Simulation summary

compound	space group	system	functional	work function [eV]
CoRhAs2(010) surface	P21/m	3.5 Å film	r2SCAN+rVV10	5.09
Zr3VS8	R-3m	sheet, 2 layers	r2SCAN+D3(BJ)	6.32
Ti6C3O2(110) surface	C2/m	13.0 Å film	PBEsol	3.16
ordered Mg0.5Zn0.5La(110) surface	Fm-3m	13.4 Å film	r2SCAN	3.30
BaAu2InBi(100) surface	I-4m2	9.4 Å film	PBEsol	3.74
Pd3S2(10-11) surface	R32	8.7 Å film	HSE06	4.98
Ta2W4Mo(010) surface	Cm	9.0 Å film	PBEsol	4.73
TaRh2(001) surface	I41/amd	6.0 Å film	r2SCAN+SOC	4.80
Au6CuAl2(010) surface	Fmmm	11.2 Å film	BEEF-vdW	4.80
V4AuCuC2(11-20) surface	P-6m2	5.8 Å film	r2SCAN	4.05
ErPd2In(110) surface	Fm-3m	4.7 Å film	BEEF-vdW	3.32
Rh3Co4(11-20) surface	R-3m	6.5 Å film	LDA	4.46